First-principles data

beta-Si3N4 [P63/m], Ti on Si's site next to a vacancy of N, charge 0, spin 1/2, on the N site with 3 Si at a mean 1.73 Å, about Cs symmetry, nucleus: Si with 3 N at 1.75 Å, 2.77 Å from the atom with the most spin
functional: DFT-HSE06
remark: the isotropic part lacks core polarization
isotropic part of the ²⁹Si hyperfine tensor: -129 MHz
²⁹Si dipolar hyperfine coupling T (A∥ = a_iso + 2T): -10.4 MHz

diamond cubic Si [Fd-3m], Te on Si's site next to a vacancy of Si, charge -1, spin 1/2, about Cs symmetry, nucleus: Si with 4 Si at 2.36 Å, 4.01 Å from the atom with the most spin, mean of 2 alike
functional: r2SCAN on HSE06 geometries
remark: the isotropic part lacks core polarization
isotropic part of the ²⁹Si hyperfine tensor: -13.3 MHz
²⁹Si dipolar hyperfine coupling T (A∥ = a_iso + 2T): -2.42 MHz

4H-carborundum, silicon–carbon divacancy (V_{Si}–V_{C}), 4H polytype, charge +1, spin 3/2, on the hexagonal site of C and the hexagonal site of Si, about C3v symmetry, nucleus: Si with 4 C at 1.85 to 1.89 Å, 1.85 Å from the atom with the most spin, mean of 3 alike
functional: DFT-HSE06
remark: a state with opposed spins is lower; not HSE06's ground state; the isotropic part lacks core polarization
isotropic part of the ²⁹Si hyperfine tensor: 10.5 MHz
²⁹Si dipolar hyperfine coupling T (A∥ = a_iso + 2T): 0.09 MHz

α-quartz silicon(IV) oxide [P3_221, #154], H–C complex (H_{i}–C_{O}), charge 0, spin 1/2, about C1 symmetry, nucleus: Si with 3 O at 1.61 to 1.62 Å and 1 C at 1.80 Å, 1.8 Å from the atom with the most spin, mean of 2 alike
functional: PBEsol on HSE06 geometries
remark: the isotropic part lacks core polarization
isotropic part of the ²⁹Si hyperfine tensor: 43.7 MHz
²⁹Si dipolar hyperfine coupling T (A∥ = a_iso + 2T): -1.77 MHz